Simulation summary

With crystal optics for second-harmonic generation (r2SCAN's bands, shifted to HSE06's gap), we obtain for KH2PO3S (Cm, monoclinic) a shortest phase-matched harmonic of 258 nm and a birefringence at 1064 nm of 0.080.